DFT results

compound; functional; remark; result
indium tungsten zirconium oxide glass (In₀.₈₅W₀.₁Zr₀.₀₅O₁.₆₇₅); r²SCAN+rVV10; a learned potential made the glass; "mass density (ρ) 6.948 g/cm³; Young's modulus 106 GPa; mean cation coordination number 5.69; average bond distance 2.132 angstrom; E_form -1.96 eV per atom"
yttrium zirconium tantalum oxide glass (Zr/(Y+Zr+Ta) = 0.31, Ta/(Y+Zr+Ta) = 0.29); DFT-r2SCAN; a learned potential made the glass; static relative permittivity 20.8
silicon lanthanum oxide glass (La/(Si+La) = 0.48); DFT-HSE06; a learned potential made the glass; calculated bandgap energy with band tails included 5.66 eV
magnesium aluminum silicon sodium oxide glass (Al/(Mg+Al+Si+Na) = 0.31, Si/(Mg+Al+Si+Na) = 0.2, Na/(Mg+Al+Si+Na) = 0.11); DFT-r2SCAN; a learned potential made the glass; static relative permittivity 7.63